Simulation summary

Task: estimate the r²SCANh result for NaNbO3 (Cmc21) (remark: without LO-TO splitting).
Answer: highest optical phonon frequency at Γ 870 cm^-1